DD-RSH-CAM, as a correction to r2SCAN+rVV10 predicts that the (100) surface of rock-salt SrO in Fm-3m has an ionisation energy (DD-RSH-CAM) of 5.43 eV and an electron affinity (EA) from the DD-RSH-CAM hybrid functional of -0.96 eV. As measured, SrO (Fm-3m) has an electron affinity of 1 eV. r2SCAN gives CaN4Ti3 in I4/mmm, no. 139 a magnetic moment per atom of 0.00 μ_B/atom.